Computed values

formula, system, method, remark, "gain in integrated IR intensity per cell, taken as that of one line of matching height [km/mol]"
α-cristobalite SiO2(101) with 4.9 single silanols per nm², "gain peak (mostly the O-H stretch of OH bonded to Si) in the infrared difference spectrum (after less before, reacting groups only, field normal to the surface, 20 cm-1 line width) of the step Ga-O-H* + HfCl4 → Ga-O-HfCl3* + HCl (earlier: GaMe3 binds at O-H and loses Me as CH4, then H2O replaces the grafted group's Me with OH, releasing CH4 (twice)), 1.6 nm² cell", r2SCAN+rVV10, not checked against measurements; the product may have lower forms, 14